First-principles data

Within r2SCAN, Mn2BiSb (P-3m1, no. 164) is found to have a ΔE_f of -0.13 eV per atom.

CaMgPd (P-62m) was studied in PBE, where its ΔE_f equals -0.60 eV per atom.

Within HSE06, LuY2O4F (C2/m) is found to have a ΔE_f of -3.75 eV per atom.

CoFe5O8 (F-43m) was studied in r2SCAN+U, where its ΔE_f equals -1.61 eV per atom.

ScVH4 (I41/amd, no. 141) was studied in r2SCAN, where its ΔE_f equals -0.49 eV per atom.

B3AsS6 (R3, no. 146) was studied in r2SCAN, where its ΔE_f equals -0.39 eV per atom.

Within PBE, YAl2Si2 (P-3m1, no. 164) is found to have a ΔE_f of -0.38 eV per atom.

Within PBE, ZrV2B2 (Cmmm, no. 65) is found to have a ΔE_f of -0.53 eV per atom.

Within r2SCAN, GdBe2Si2 (I4/mmm, no. 139) is found to have a ΔE_f of -0.34 eV per atom.

Within r2SCAN, Bi2Ti2O7 (Fd-3m) is found to have a ΔE_f of -2.38 eV per atom.

Within r2SCAN+U+rVV10, Cs3Co2W2Cl13 (Cm, no. 8) is found to have a ΔE_f of -1.46 eV per atom.

Within r2SCAN, LuCuSbF (P4/nmm, no. 129) is found to have a ΔE_f of -1.70 eV per atom.